Calculated properties

| compound | symmetry | case | method | remark | γ_surf [J m⁻²] |
|---|---|---|---|---|---|
| (11-20) CaScSe2 surface | R-3m | 7.9-Å-thick slab | mBEEF | doubtful: it includes the strain energy of another functional's geometry | 0.82 |
| CsCdAs | P4/nmm | (100) surface, 6.9 Å film | PET-OMAD-S (machine-learned potential) | - | 0.38 |